Simulation summary

Formula	Symmetry	Functional	Lowest optical phonon at the zone centre (negative if imaginary) [cm⁻¹]
hexagonal AlW	P6̄m2	DFT (PBE)	178.5
Al3NPAs	P3m1	MACE-MPA-0 (machine-learned potential)	83.42